We ran SCAN on Pa2N3F (P42/mcm) and found that its formation energy per atom is -2.40 eV atom⁻¹.